Computed values

Within HSE06@PBE, a (11-20) slab of rhombohedral ordered CdSe0.5Te0.5 (R3m, rhombohedral) (6.7 Å film) is found to have an E_vac − E_VBM of 5.87 eV. Substitutional phosphorus in a sheet of carbon (1 in 32) was studied in DFT-HSE06, where its E_vac − E_VBM equals 4.90 eV.